DFT results

Calculations on nickel substituting for hafnium in monoclinic hafnium(IV) oxide (net spin 2 μB at charge 0 and 1 μB at charge -1) with r2SCAN (remark: the spin is unsure) yield a configuration-coordinate difference ΔQ between the q = 0 and q = -1 equilibrium geometries of 2.92 amu^½ Å and a ΔR_max between charge states 0 and -1 of 0.15 Å.

Calculations on As on N's site in beta-Si3N4 (P63/m) (on the N site with 3 Si neighbours at a mean 1.74 Å, net spin 0 μB at charge -2 and 1 μB at charge -3) with DD-r2SCAN (remark: it has rearranged away from the named sites; one charge is never the lowest (negative U)) yield a configuration-coordinate difference ΔQ between the q = -2 and q = -3 equilibrium geometries of 5.38 amu^½ Å and a ΔR_max between charge states -2 and -3 of 0.45 Å.

With HISS, we obtain for technetium substituting for silicon in 4H-carborundum (on the hexagonal site of Si, net spin 1 μB at charge 0 and 0 μB at charge -1) a configuration-coordinate difference ΔQ between the q = 0 and q = -1 equilibrium geometries of 0.60 amu^½ Å and a ΔR_max between charge states 0 and -1 of 0.06 Å.

With r2SCAN, we obtain for the oxygen–hydrogen complex (Oᵢ–Hᵢ) in alpha-quartz silicon(IV) oxide (net spin 1 μB at charge 0 and 0 μB at charge -1, in a metastable form at charge 0) a configuration-coordinate difference ΔQ between the q = 0 and q = -1 equilibrium geometries of 6.56 amu^½ Å and a ΔR_max between charge states 0 and -1 of 0.77 Å.